DFT results

(0 1 0)-oriented O2 Pd1 Rb2 surface in Immm, 9.2 Å thick film
functional: HSE12s
electron affinity: 2.5 eV